First-principles data

[BEEF-vdW on rev-vdW-DF2 geometries] bare NiAl(110) surface, ordered monolayer of the carboxylic acid C11H5F17O2 (R-COOH → RCOO* + ½ H2, R = 1H,1H,2H,2H-perfluorodecyl) (remark: not checked against measurements; a small difference, which magnifies errors): energy change per molecule added on taking the packing density from 2.47 to 2.89 per nm² (negative if energy is released) = -2.5 eV, energy change per molecule added on taking the packing density from 2.89 to 3.46 per nm² (negative if energy is released) = -2.1 eV
[optB88-vdW on rev-vdW-DF2 geometries] 4H-SiC(0001) slab whose top Si atoms each carry one OH, ordered monolayer of the aminosilane C10H17NSi (O-H* + R-SiMe2(NMe2) → O-SiMe2R* + HNMe2, R = phenyl) (remark: not checked against measurements; on the hexagonally stacked one of this polytype's two terraces; a small difference, which magnifies errors): energy change per molecule added on taking the packing density from 2.44 to 3.05 per nm² (negative if energy is released) = -0.3 eV
[BEEF-vdW on rev-vdW-DF2 geometries] Ta-terminated (0001) face of θ-TaN, ordered monolayer of the thiol C10H5F17S (R-SH → RS* + ½ H2, R = 1H,1H,2H,2H-perfluorodecyl) (remark: not checked against measurements; the uncoated surface has a lower, rebuilt form; a small difference, which magnifies errors): energy change per molecule added on taking the packing density from 2.69 to 3.36 per nm² (negative if energy is released) = -3.6 eV, energy change per molecule added on taking the packing density from 3.36 to 3.84 per nm² (negative if energy is released) = -3.4 eV
[rev-vdW-DF2] unpassivated (110) face of rutile-structured GeO2, ordered monolayer of the thiol C8H18S (R-SH → RS* + H*, R = octyl, H* on a surface anion) (remark: not checked against measurements; sensitive to the slab's thickness; a small difference, which magnifies errors; at one density or more, not every molecule is bonded to the surface; at one density or more, protons moved, so the layer isn't quite the equation's product): energy change per molecule added on taking the packing density from 3.74 to 4.20 per nm² (negative if energy is released) = -0.9 eV
[r2SCAN+rVV10 on rev-vdW-DF2 geometries] bare Co(0001), ordered monolayer of the carboxylic acid C7HF5O2 (R-COOH → RCOO* + ½ H2, R = pentafluorophenyl) (remark: not checked against measurements; a small difference, which magnifies errors): energy change per molecule added on taking the packing density from 2.72 to 3.17 per nm² (negative if energy is released) = -2.8 eV, energy change per molecule added on taking the packing density from 3.17 to 3.81 per nm² (negative if energy is released) = -2.1 eV
[BEEF-vdW on rev-vdW-DF2 geometries] bare Nb(110), ordered monolayer of the carboxylic acid C5H10O2 (R-COOH → RCOO* + ½ H2, R = butyl) (remark: not checked against measurements; a small difference, which magnifies errors; at one density or more, a carboxylate has bent over, and binds through its carbon too): energy change per molecule added on taking the packing density from 3.72 to 4.34 per nm² (negative if energy is released) = -2.2 eV, energy change per molecule added on taking the packing density from 4.34 to 5.21 per nm² (negative if energy is released) = -2.0 eV
[BEEF-vdW on rev-vdW-DF2 geometries] bare RuAl(110), ordered monolayer of the alcohol C10H5F17O (R-OH → RO* + ½ H2, R = 1H,1H,2H,2H-perfluorodecyl) (remark: not checked against measurements; r2SCAN+rVV10's magnetism here may be an artefact; a small difference, which magnifies errors): energy change per molecule added on taking the packing density from 2.28 to 2.66 per nm² (negative if energy is released) = -1.7 eV, energy change per molecule added on taking the packing density from 2.66 to 3.19 per nm² (negative if energy is released) = -1.9 eV
[rev-vdW-DF2] (110) face of bare copper, ordered monolayer of the thiol C18H38S (R-SH → RS* + ½ H2, R = octadecyl) (remark: not checked against measurements; without the metal adatoms that real thiolates bind; a thicker slab binds a little more weakly; a small difference, which magnifies errors): energy change per molecule added on taking the packing density from 3.72 to 4.46 per nm² (negative if energy is released) = -3.0 eV, energy change per molecule added on taking the packing density from 4.46 to 5.58 per nm² (negative if energy is released) = -2.4 eV
[optB88-vdW on rev-vdW-DF2 geometries] unpassivated (110) face of rutile-structured SnO2, ordered monolayer of the carboxylic acid C12H25NO2 (R-COOH → RCOO* + H*, R = 11-aminoundecyl, H* on a surface anion) (remark: not checked against measurements; sensitive to the slab's thickness; a small difference, which magnifies errors): energy change per molecule added on taking the packing density from 2.33 to 3.11 per nm² (negative if energy is released) = -3.2 eV
[rev-vdW-DF2] (0001) face of bare rhenium, ordered monolayer of the thiol C6H6S (R-SH → RS* + ½ H2, R = phenyl) (remark: not checked against measurements; a small difference, which magnifies errors; at one density or more, a ring has leant over, and binds through its carbons): energy change per molecule added on taking the packing density from 3.81 to 4.36 per nm² (negative if energy is released) = -0.2 eV
[r2SCAN+rVV10 on rev-vdW-DF2 geometries] bare AlN(10-10), ordered monolayer of the sulfonic acid C18H38O3S (R-SO3H → RSO3* + H*, R = octadecyl, H* on a surface anion) (remark: not checked against measurements; a small difference, which magnifies errors): energy change per molecule added on taking the packing density from 2.59 to 3.24 per nm² (negative if energy is released) = -6.8 eV, energy change per molecule added on taking the packing density from 3.24 to 4.32 per nm² (negative if energy is released) = -4.5 eV
[optB88-vdW on rev-vdW-DF2 geometries] bare monoclinic HfO2(001) substrate, ordered monolayer of the carboxylic acid C7HF5O2 (R-COOH → RCOO* + H*, R = pentafluorophenyl, H* on a surface anion) (remark: not checked against measurements; the surface may rebuild to a lower form; a small difference, which magnifies errors; at one density or more, includes a rearrangement of the surface; at one density or more, the reference surface relaxed to a lower form): energy change per molecule added on taking the packing density from 1.90 to 2.53 per nm² (negative if energy is released) = -3.3 eV
[optB88-vdW on rev-vdW-DF2 geometries] bare Ru(0001), ordered monolayer of the carboxylic acid C19H38O2 (R-COOH → RCOO* + ½ H2, R = octadecyl) (remark: not checked against measurements; a small difference, which magnifies errors): energy change per molecule added on taking the packing density from 3.97 to 4.54 per nm² (negative if energy is released) = -3.6 eV, energy change per molecule added on taking the packing density from 4.54 to 5.29 per nm² (negative if energy is released) = -2.8 eV
[r2SCAN+rVV10 on rev-vdW-DF2 geometries] bare tetragonal SrTiO3(001), SrO-ended, ordered monolayer of the thiol C18H38S (R-SH → RS* + H*, R = octadecyl, H* on a surface anion) (remark: not checked against measurements; a small difference, which magnifies errors; at one density or more, protons moved, so the layer isn't quite the equation's product): energy change per molecule added on taking the packing density from 3.30 to 4.95 per nm² (negative if energy is released) = -2.3 eV
[rev-vdW-DF2] (111) face of bare platinum, ordered monolayer of the phosphonic acid C11H25O3P (R-PO(OH)2 → RPO3H* + ½ H2, R = undecyl) (remark: not checked against measurements; a small difference, which magnifies errors): energy change per molecule added on taking the packing density from 3.75 to 4.28 per nm² (negative if energy is released) = -1.3 eV
[rev-vdW-DF2] unpassivated (110) face of rutile-structured TiO2, ordered monolayer of the phosphonic acid C12H11O3P (R-PO(OH)2 → RPO3H* + H*, R = biphenyl-4-yl, H* on a surface anion) (remark: not checked against measurements; sensitive to the slab's thickness; a small difference, which magnifies errors; at one density or more, protons moved, so the layer isn't quite the equation's product): energy change per molecule added on taking the packing density from 2.61 to 3.49 per nm² (negative if energy is released) = -2.5 eV